Computed values

CdSiCTe [R3m, No. 160], In_Cd defect, 1 in 7
functional: PBEsol
ΔE_sub: -0.69 eV

HgZnS2 [P3m1]
functional: PET-OMat-S (machine-learned potential)
lowest zone-center optical phonon frequency (negative if imaginary): 44.19 cm^-1

ordered AlAs₀.₅Sb₀.₅ [R3m, No. 160], Sb_Al⁰ defect (next to 3 As and 1 Sb), 28-atom cell, from the pure elements
functional: PBE
defect formation energy: 1.65 eV

HfZr5N6 [P-6m2]
functional: MACE-MPA-0 (machine-learned potential)
formation energy from the elements: -1.71 eV atom⁻¹

1T-titanium diselenide, two-dimensional (2D) nanosheet, 1 layer
functional: LDA
electronic DOS in a window of about ±0.2 eV centered on the Fermi energy: 0.323 states/eV per atom

Ni₈Ag₂Cu₂Sn₃Sb [I4/mmm, No. 139]
functional: PBEsol
mass density: 9.934 g/cc
avg. NN distance rNN: 2.555 Å
unit-cell parameter a: 5.900 Å
c-axis length: 12.39 Å
mean nearest-neighbour (NN) distance of tin for a coordination number of 8: 2.629 Å
mean nearest-neighbour (NN) distance of antimony for a coordination number of 8: 2.513 Å

Se5S4 [P1]
functional: HSEsol
remark: doubtful: it includes the strain energy of another functional's geometry
ΔE_mix vs. P3121 Se and P3121 S: 43.30 meV per atom

ordered ZnTe₀.₅Se₀.₅ [P4̄m2, No. 115]
functional: PBE0@PBE
theoretical Eg: 2.47 eV
experiment: ZnTe0.5Se0.5 (alloy, F-43m): band gap 2.3 eV

RuCoSi2 [P4/mmm]
functional: PBE
remark: without LO-TO splitting
highest optical phonon frequency at Γ: 448 cm^-1

AlGaSeS, two-dimensional (2D) nanosheet
functional: PBE
remark: doubtful
electron affinity χ: 3.39 eV

WMoIrCo₄Cu [Pm, No. 6]
functional: vdW-DF-cx
remark: doubtful: it includes the strain energy of another functional's geometry
formation energy from the elements: -0.06 eV atom⁻¹

Li₂HCl [R3̄m, No. 166], (101̄0) surface plane, 5.8 Å film
functional: PBEsol
z_max − z_min of the slab's atomic positions: 6.027 Å
minimum interatomic distance: 1.823 Å

HfZrCl8 [P2]
functional: PW91
remark: doubtful: it includes the strain energy of another functional's geometry
formation energy from the elements: -1.89 eV atom⁻¹

Pt₃Te₂ [I4/mmm, No. 139], two-dimensional (2D) nanosheet, 1 layer
functional: PBE+D3(BJ)
remark: doubtful
electronic DOS in a window of about ±0.2 eV centered on the Fermi energy: 0.391 states/eV per atom

MoSTe [P3̄m1, No. 164], two-dimensional (2D) nanosheet, 3 layers
functional: HSE06
theoretical minimum direct band gap: 1.884 eV

ordered Hf₀.₂₅Zr₀.₇₅N [I4/mmm, No. 139], Zr_Hf⁰ defect, 32-atom cell, from the pure elements
functional: PET-OMat-S (machine-learned potential)
defect formation energy: -0.04 eV